At the r2SCAN+rVV10 level, a lone HF molecule on free-standing monolayer h-BN with a 13-atom three-ring hole centred on one B, each of its 9 rim atoms carrying one H (at its physisorption site) shows a COM–sheet midplane separation of 1.77 Å, a lateral distance of the center of mass from the defect center of 2.38 Å, an angle between the line from the molecule's F to its H and the normal that points away from the sheet of 135 degrees, an atoms-in-molecules (AIM) net charge of the molecule of -0.06 e, a distance between the closest pair of molecule H and sheet N atoms of 1.80 Å and a fluorine-hydrogen bond length in the molecule of 0.954 Å.
At the r2SCAN+rVV10 level, one HCl molecule on free-standing graphene with a six-atom hole (one ring) (dissociated and chemisorbed) (remark: one such state, which may not be the lowest) shows a COM–sheet midplane separation of 0.00 Å, a lateral distance of the center of mass from the defect center of 1.10 Å, a Bader charge of the molecule's atoms together of 0.07 e, a distance between the closest pair of molecule Cl and sheet C atoms of 1.74 Å, a distance between the closest pair of molecule H and sheet C atoms of 1.08 Å and a Cl-H distance between the molecule's formerly bonded atoms of 2.598 Å.